Calculated properties

Formula	Space group	Case	Functional	Remark	Result	measured
monoclinic HfO2(100)	-	10.0 Å thick layer	DFT-r2SCAN	-	EA 3.3 eV	HfO2 (phase not stated): electron affinity = 2.7 eV
Ga4Si2TeSe	I-4	-	DFT-PBEsol	-	atomic volume 25 A^3/atom	-
In2Rh3S2 shandite	-	-	DFT-HSE06	-	compression modulus 112 GPa	-
monoclinic Ti2Ga2O7(010)	P2_1/c, No. 14	4.9 Å thick layer	HSEsol	-	theoretical minimum vertical band gap 4.579 eV	-
Mg2VO4	Fd-3m	Au substituting for Mg, 1 in 8	DFT-r2SCAN	-	electronic density of states near the Fermi level (within about 0.4 eV) 0.204 states/eV per atom; spin polarisation in the vicinity of the Fermi level 99.89 %; total spin moment m_s of the cell 3 Bohr magnetons; highest spin moment of any atom 0.660 Bohr magnetons	-
trigonal Zn3AuRhIrZr3	P3, No. 143	-	r2SCAN+rVV10	-	electronic density of states near the Fermi level (within about 0.4 eV) 0.590 states/eV per atom	-
hexagonal Pt3Ti5	P6_3/mcm, No. 193	Pt(Ti)⁰ defect (15-fold site), 32-atom simulation cell, Ti-rich chemical potentials	DFT-HSE06	doubtful: it includes the strain energy of another functional's geometry	defect formation enthalpy ΔH_f 2.5 eV	-
orthorhombic Hg2Cd3Te5	Imm2, No. 44	-	r2SCAN+D3(BJ)	doubtful: it includes the strain energy of another functional's geometry	heat of formation -0.4 eV/atom	-
tetragonal VTi2Zr2N5(110)	I4mm, No. 107	4.4 Å thick layer	DFT-HSE06	-	electronic density of states near the Fermi level (within about 0.2 eV) 0.424 states/eV per atom	-
tetragonal Rh4Cr(110)	I4/m, No. 87	12.6 Å thick layer	DFT-PBEsol	-	electronic density of states near the Fermi level (within about 0.2 eV) 1.322 states/eV per atom; spin polarisation in the vicinity of the Fermi level 14.98 %; highest spin moment of any atom 1.742 Bohr magnetons	-
hexagonal NbS2	P-6m2, No. 187	sheet, N = 2 layers	v2-sregTM	-	electronic density of states near the Fermi level (within about 0.2 eV) 0.908 states/eV per atom	-
tetragonal Ni3PdFe5Mn	P4mm, No. 99	-	HSEsol	-	electronic density of states near the Fermi level (within about 0.4 eV) 0.396 states/eV per atom; spin polarisation in the vicinity of the Fermi level -45.36 %; highest spin moment of any atom 3.849 Bohr magnetons	-
ZnPSeS2	-	neutral Se-on-S antisite in a sheet, 30-atom cell, from the pure elements	SCAN	doubtful: it includes the strain energy of another functional's geometry	defect formation enthalpy ΔH_f 0.3 eV	-
hexagonal Ir3Ca5O12	P-62m, No. 189	Sn(Ir) defect, 1 in every 6 substituted	DFT-HSE06	-	electronic density of states near the Fermi level (within about 0.4 eV) 0.205 states/eV per atom	-
Zr2Sn2S5Se3	P3m1	P substituting for S (site 4 of 5), 1 in 20	rVV10	-	ΔE_sub 2.6 eV	-
tetragonal Zr2ScMgC	P4/mmm, No. 123	In(Mg) defect, 1 in every 8 substituted	DFT-HSE06	-	ΔE_sub -1.7 eV	-